First-principles data

At the r2SCAN meta-GGA level, Sc substituting for Al at the Σ11 (113)[1-10] symmetric tilt grain boundary in L12 Al3Sc (0.9 solute atoms per nm²) (remark: not checked against measurements) shows a segregation energy from the same sort of site in bulk Al3Sc (negative if bound) (most stable site) of -0.60 eV.